DFT results

r²SCAN+rVV10 predicts that the (011) surface of As16S17 (space group P1) has a surface energy γ of 0.15 J/m².

DFT-r2SCAN gives Li2BeSiO4 (space group Pc) a net spin moment of 0.00 Bohr magnetons per atom.

DFT-r2SCAN gives Ti3Co5 (space group Im-3m, #229) a rigidity modulus of 79 GPa and a Young's modulus of 204 GPa.

DFT-r2SCAN gives the (2 1 1) face of PrPd2Si (space group Pnma, #62) a work function φ of 3.66 eV.

DFT-r2SCAN predicts that zircon gadolinium vanadate has a density of 5.48 g/cm3, a signed distance to the hull of all other phases (positive above) of -211 meV/atom and a cohesive energy per atom of 6.59 eV atom⁻¹. Experimentally, GdVO4 (I41/amd) has a density of 5.47 g/cm³ (single crystal).

r²SCAN+rVV10 gives the (023) surface of Ho4InS2 (space group Cmcm) a work function φ of 3.29 eV.

r²SCAN+rVV10 gives the (1 1 0) face of chalcopyrite CdSnSb2 a surface energy γ of 0.56 J/m².

the RPA on a reaction (on r²SCAN's orbitals) predicts that MnFeP2 (space group Pmc21, #26) has an energy released on reaction with solid S (RPA) of 1.77 eV per S atom.

a fit to the RPA's screening (on r²SCAN's bands) gives K2HfSi3O9 (space group P63/m, #176) an inverse screening length μ of 1.39 Å⁻¹.

DFT-r2SCAN predicts that ordered CdW0.5Mo0.5O4 (space group I-4, #82) has a formation energy of -1.99 eV atom⁻¹.

DFT-r2SCAN gives the (211) surface of cubic ZrO2 (space group Fm-3m) a surface energy γ of 1.41 J/m². In the lab, ZrO2 (monoclinic, P21/c) shows a mean surface energy of 1.9 J/m² (surface enthalpy, derived from calorimetric data).

DFT-HSE06 gives LiYS2 (space group R-3m, #166) a calculated E_gap of 2.90 eV.